PBEsol run on Rh3Co (Pm-3m) finished: formation energy from the elements = 0.1 eV atom⁻¹
rev-vdW-DF2 run on Sn3Ge2C (I-4m2) finished: elastic-constant Debye temperature T_D = 267.1 K